Cu3Au-type MnPt3 / PBEsol / density of states within about 0.4 eV of the Fermi energy 0.861 states/eV per atom / DOS spin polarization near E_F 38.52 % / highest spin magnetic moment among all atomic sites 3.778 μB; vs expt.: ordered moment 3.6 μB (Cu3Au type, for Mn, 77 K, neutron diffraction and magnetization)
cubic IrCoCuSi in F-43m, #216, Pd dopant on a Cu site, 1 of 8 replaced / HSE06 / density of states within about 0.4 eV of the Fermi energy 0.314 states/eV per atom
D022 NbPd3 in I4/mmm, #139, Li dopant on a Pd site (site 1 of 2), doped with 6.67% lithium / HSE06 / density of states within about 0.4 eV of the Fermi energy 0.374 states/eV per atom
hexagonal LaPt4Ga6 in P-6m2, #187, Au dopant on a Pt site (8-fold site), 1 of 12 replaced / PBEsol / density of states within about 0.4 eV of the Fermi energy 0.358 states/eV per atom
epsilon-Fe5Al8 / MS-PBEl / density of states within about 0.4 eV of the Fermi energy 0.361 states/eV per atom / DOS spin polarization near E_F -38.32 % / highest spin magnetic moment among all atomic sites 1.993 μB
orthorhombic La3IrO7 in Cmcm, #63 / optPBE-vdW / density of states within about 0.4 eV of the Fermi energy 0.385 states/eV per atom / DOS spin polarization near E_F -41.97 % / highest spin magnetic moment among all atomic sites 1.078 μB
tetragonal yttrium platinum borocarbide in I4/mmm, #139, neutral C interstitial, supercell size: 30 atoms / SCAN / density of states within about 0.4 eV of the Fermi energy 0.239 states/eV per atom
orthorhombic Sc7Si2Te2 in Imm2, #44 / r²SCAN / density of states within about 0.4 eV of the Fermi energy 0.887 states/eV per atom
A15 V3Ir in Pm-3n, Rh substituting for Ir, 1 in 8 / HSE06 / density of states within about 0.4 eV of the Fermi energy 0.421 states/eV per atom
Ta2GaC MAX phase, Zn dopant on a Ta site, 1 of 16 replaced / vdW-DF3-opt2 / density of states within about 0.4 eV of the Fermi energy 0.335 states/eV per atom
orthorhombic Co5NiCu2 in Pmm2, #25, neutral Co-on-Cu antisite (next to 10 Co and 2 Cu), supercell size: 32 atoms / AM05 / density of states within about 0.4 eV of the Fermi energy 1.136 states/eV per atom / DOS spin polarization near E_F -64.58 % / total spin moment m_s of the cell 36 μB / highest spin magnetic moment among all atomic sites 1.611 μB
tetragonal FePtCu2 in P4mm, #99 / PBEsol / density of states within about 0.4 eV of the Fermi energy 0.661 states/eV per atom / DOS spin polarization near E_F -37.29 % / highest spin magnetic moment among all atomic sites 2.719 μB
tetragonal RhNiZn2 in P4/mmm, #123, neutral Ni-on-Zn antisite, supercell size: 32 atoms / PBEsol / density of states within about 0.4 eV of the Fermi energy 0.598 states/eV per atom / DOS spin polarization near E_F -6.57 % / total spin moment m_s of the cell 0.648 μB / highest spin magnetic moment among all atomic sites 0.319 μB
rhombohedral La2BiTe in R-3m, #166, Br dopant on a Te site, 1 of 7 replaced / rev-vdW-DF2 / density of states within about 0.4 eV of the Fermi energy 0.570 states/eV per atom
orthorhombic SrCo2Ga3 in Cmcm, #63, Ni dopant on a Co site, 1 of 8 replaced / HSE06 / density of states within about 0.4 eV of the Fermi energy 0.410 states/eV per atom
trigonal ordered PtSSe0.5Te0.5 in P3m1, #156, neutral Se vacancy defect (site 1 of 2), supercell size: 36 atoms / r2SCAN+D3(BJ) / density of states within about 0.4 eV of the Fermi energy 0.246 states/eV per atom
Ni5GeSi in P4/mmm, neutral Ni vacancy (11-fold site), 28-atom cell / HSEsol / density of states within about 0.4 eV of the Fermi energy 0.214 states/eV per atom
HfTaGa in Ima2 / PBEsol / density of states within about 0.4 eV of the Fermi energy 0.493 states/eV per atom / arithmetic mean of the Voigt and Reuss shear moduli 105.5 GPa / aggregate Young's modulus Y (VRH) 260.8 GPa / ν (Hill average) 0.236 / polycrystalline longitudinal elastic wave velocity v_l 4.762 km/s / shear sound speed (polycrystalline) 2.800 km/s
cubic TiCo in Pm-3m, #221, Li dopant on a Co site, 1 of 16 replaced / r²SCAN / density of states within about 0.4 eV of the Fermi energy 0.657 states/eV per atom / DOS spin polarization near E_F 59.42 % / highest spin magnetic moment among all atomic sites 1.310 μB
trigonal CrTiWN3 in P3m1, #156, neutral interstitial O atom, supercell size: 24 atoms / r²SCAN (remark: doubtful: the cells may be in different spin or electronic states, so their differences needn't come from the stated change) / density of states within about 0.4 eV of the Fermi energy 0.281 states/eV per atom / total spin moment m_s of the cell 3.898 μB
monoclinic PdCo3SiGe3 in Cm, #8, Cu dopant on a Pd site, 1 of 4 replaced / r2SCAN+SOC / density of states within about 0.4 eV of the Fermi energy 0.502 states/eV per atom
trigonal Ta3Si5C8 in P3m1, #156 / LDA / density of states within about 0.4 eV of the Fermi energy 0.301 states/eV per atom
hexagonal WMoCrC3 in P-6, #174 / MS-B86bl / density of states within about 0.4 eV of the Fermi energy 0.260 states/eV per atom
tetragonal Sr2TiPd3As4 in P-4m2, #115 / r²SCAN / density of states within about 0.4 eV of the Fermi energy 0.442 states/eV per atom